Simulation summary

Q: What does DD-PBE0 on HSE06 geometries give for the Sc_Si–O_i pair in 4H-SiC (4H polytype, charge 0, spin 1/2, on the quasi-cubic site of Si, about Cs symmetry, nucleus: C with 4 Si at 1.88 to 1.89 Å, 2.87 Å from the atom with the most spin, mean of 2 alike)?
A: The A_iso(¹³C) is 19.8 MHz, the axial component b of the carbon-13 hyperfine tensor (A∥ = a + 2b) is 4.77 MHz and the integrated spin magnetization in the atom's Voronoi volume is 0.044 electrons.

Q: What does HSE06 hybrid DFT give for the N_C–V_C pair in cubic diamond (C) (charge 0, spin 1/2, about Cs symmetry, nucleus: C with 4 C at 1.53 to 1.55 Å, 2.42 Å from the atom with the most spin, mean of 2 alike, the higher in isotropic coupling's size of 2 such) (remark: may be spin-contaminated)?
A: The A_iso(¹³C) is 33.8 MHz, the axial component b of the carbon-13 hyperfine tensor (A∥ = a + 2b) is 4.89 MHz, the integrated spin magnetization in the atom's Voronoi volume is 0.038 electrons, the atomic s spin population ρ_s (PAW sphere) is 0.005 electrons and the p-projected spin magnetization within the atom's PAW sphere is 0.025 electrons.